Computed values

When the etch step (*N)2GeF2 + H2O(g) → (*N)GeF2(OH) + *NH (H2O breaking the Ge-N back bond; once the site has reacted with 1 HF; Ge in place of the reacting Si atom; the site also has a dative bond to *NH2) on β-Si3N4(0001) with 6.0 NH2 and 6.0 NH per nm² (1.50 nm² cell) is calculated with r²SCAN+rVV10 (remark: charges from the smooth valence density), the atoms-in-molecules charge on the reacting nitrogen atom in the transition structure is -2.09 e, the atoms-in-molecules charge on the reacting germanium atom in the transition structure is 2.44 e, the atoms-in-molecules charge on the reacting oxygen atom in the transition structure is -1.29 e and the atoms-in-molecules charge on the reacting hydrogen atom in the transition structure is 0.55 e.